{"compound": "PbCdTe2", "space_group": "R-3m, rhombohedral", "system": "(11-20)-oriented surface, d_slab = 8.8 Å", "method": "PBEsol", "calculated band gap [eV]": 0.49}
{"compound": "SnSi2Ge3", "space_group": "P3m1, trigonal", "system": "Ga_Si center (site 2 of 2), substitution level 1/8", "method": "PBE", "density of states within about 0.4 eV of the Fermi level [states/eV per atom]": 0.118}
{"compound": "NaBi", "space_group": "P4/mmm, tetragonal", "system": "Cd_Bi center, substitution level 1/16", "method": "PBE+D3(BJ)", "density of states within about 0.4 eV of the Fermi level [states/eV per atom]": 0.379}
{"compound": "SbAlSe3", "space_group": "P3m1", "system": "Ti substituting for Sb, 14.3% Ti", "method": "LDA", "remark": "doubtful: the moment doesn't fit the electron count, so bands are partly filled on this k-mesh", "net spin moment of the cell [μB]": 0.756, "largest spin moment on one atom [μB]": 0.475}
{"compound": "cubic NbC", "system": "(001)-oriented surface, d_slab = 17.9 Å", "method": "PBE", "density of states within about 0.2 eV of the Fermi level [states/eV per atom]": 0.397}
{"compound": "Cd5STe4", "space_group": "Cm", "system": "neutral S interstitial, 30-atom cell, from the pure elements", "method": "r²SCAN", "defect formation energy [eV]": 0.53}
{"compound": "TiMo6", "space_group": "C2/m", "method": "r²SCAN", "energy of formation [eV/atom]": -0.08}
{"compound": "Pt6CoPdSi8", "space_group": "Pm", "method": "PBEsol", "density [g/cm³]": 11.27, "mean distance to the nearest neighbour [Å]": 2.383, "lattice constant a [Å]": 5.484, "lattice constant b [Å]": 3.540, "lattice constant c [Å]": 11.85, "β of the conventional cell [°]": 90.10}
{"compound": "SiO2", "space_group": "P1", "system": "Ga substituting for Si (site 1 of 4), 1 in 8", "method": "MACE-MPA-0 (machine-learned potential)", "substitution energy [eV]": 4.56}
{"compound": "PdNiGeSi", "space_group": "Pmn2_1, orthorhombic", "system": "(100)-oriented surface, d_slab = 3.5 Å", "method": "PBE", "density of states within about 0.2 eV of the Fermi level [states/eV per atom]": 0.505}
{"compound": "Sr2ZrTiO6", "space_group": "I4/m, tetragonal", "method": "r²SCAN+D3(BJ)-ATM", "mean electronic relative permittivity": 4.838, "long-wavelength refractive index (mean over directions)": 2.200, "birefringence (extraordinary less ordinary index)": 0.015}
{"compound": "Ta4N5", "space_group": "I4/m, tetragonal", "method": "PBEsol", "density of states within about 0.2 eV of the Fermi level [states/eV per atom]": 0.171}
{"compound": "NiFe", "space_group": "Fmmm, orthorhombic", "system": "Ni_Fe[0] center (next to 6 Fe and 6 Ni), in the nickel-rich limit, using a cell of 32 atoms", "method": "PBEsol", "defect formation energy [eV]": -0.23}
{"compound": "wurtzite SiGe", "space_group": "P63mc", "system": "(10-10) surface, 10.3 Å film, hydrogen-capped", "method": "PBE0@PBE", "calculated smallest direct gap [eV]": 2.070}
{"compound": "B8As4Bi3Sb", "space_group": "I-4m2, tetragonal", "method": "PET-OMat-S (machine-learned potential)", "transverse speed of sound in a polycrystal [km/s]": 3.411, "elastic Debye temperature [K]": 435.2}
{"compound": "NbSnPtSe5S", "system": "2D sheet", "method": "optB88-vdW", "work function [eV]": 5.49}